Calculated properties

alpha-cristobalite SiO2 (101) surface carrying 4.9 × 10¹⁴ single silanols/cm², band of the bend of CH bonded to two C and Hf (mixed with the C-C stretch of CH bonded to two C and Hf; the highest in wavenumber of 5 such; 2 modes per cell) at the reacting site after the step O-Hf(C5H5)(NMe2)(OH)* + H2O → O-Hf(C5H5)(OH)2* + HNMe2 (earlier: HfCp(NMe2)3 binds at O-H and loses NMe2 as HNMe2, then H2O replaces the grafted group's NMe2 with OH, releasing HNMe2), slab model with a cell area of 1.6 nm² by PBEsol (remark: not checked against measurements; the product may have lower forms; rough, from few k-points) => IR intensity per cell summed over both in-plane directions 4.1 km/mol